Simulation summary

Crystal	Space group	Functional	Width of the fully spin-polarized energy window below the VBM [eV]	E_CBM(opposite spin) − E_CBM [eV]
orthorhombic Ca2CrO4Cl	Pbcm	r²SCAN+U	1.71	0.88